First-principles data

1. BaIn4 in C2/m: DFT-r2SCAN mean Bader basin volume V_Bader of Ba 28.7 Å^3, mean Bader basin volume V_Bader of In 30.1 Å^3
2. Sr2Pd2Sb in C2/c, monoclinic: r2SCAN+rVV10 mean Bader basin volume V_Bader of Sr 19.3 Å^3, mean Bader basin volume V_Bader of Pd 26.0 Å^3, mean Bader basin volume V_Bader of Sb 32.9 Å^3
3. Er(SeO3)F in P2_1/c, monoclinic: DFT-r2SCAN mean Bader basin volume V_Bader of Er 12.2 Å^3, mean Bader basin volume V_Bader of Se 13.4 Å^3, mean Bader basin volume V_Bader of O 13.5 Å^3, mean Bader basin volume V_Bader of F 12.3 Å^3
4. titanium monoantimonide in Cmcm, orthorhombic: DFT-r2SCAN mean Bader basin volume V_Bader of Ti 12.7 Å^3, mean Bader basin volume V_Bader of Sb 28.0 Å^3
5. C18H14HgN4S2 in P-1: r2SCAN+rVV10 mean Bader basin volume V_Bader of Hg 23.7 Å^3, mean Bader basin volume V_Bader of C 10.5 Å^3, mean Bader basin volume V_Bader of N 12.9 Å^3, mean Bader basin volume V_Bader of H 6.1 Å^3, mean Bader basin volume V_Bader of S 28.6 Å^3
6. NaTl3MnCl6 in R-3c, rhombohedral: r2SCAN+U+rVV10 mean Bader basin volume V_Bader of Na 9.5 Å^3, mean Bader basin volume V_Bader of Tl 30.4 Å^3, mean Bader basin volume V_Bader of Mn 11.2 Å^3, mean Bader basin volume V_Bader of Cl 30.2 Å^3
7. CaGeF6 in R-3: DFT-r2SCAN mean Bader basin volume V_Bader of Ca 12.0 Å^3, mean Bader basin volume V_Bader of Ge 5.4 Å^3, mean Bader basin volume V_Bader of F 15.9 Å^3
8. GdOs2Si2 in I4/mmm, tetragonal: DFT-r2SCAN mean Bader basin volume V_Bader of Gd 16.3 Å^3, mean Bader basin volume V_Bader of Os 21.6 Å^3, mean Bader basin volume V_Bader of Si 12.4 Å^3